Computed values

According to optB86b-vdW, CaLaNi2As2 (P-3m1) (remark: doubtful: it includes the strain energy of another functional's geometry) has a heat of formation of -1.0 eV atom⁻¹.
According to PET-MAD-S 1.6+D3(BJ) (machine-learned potential), arsenic(III) fluoride (Pna21) (under 4.5 GPa) has a min. optical phonon freq. at Γ (imag. as negative) of 20.28 cm-1.
According to r²SCAN+SOC, PtAuAg2 (P4mm) has a heat of formation of 0.0 eV atom⁻¹.
According to r2SCAN meta-GGA, barium hexafluoroplumbate (R-3) has an electron effective mass m* of 0.80 m₀.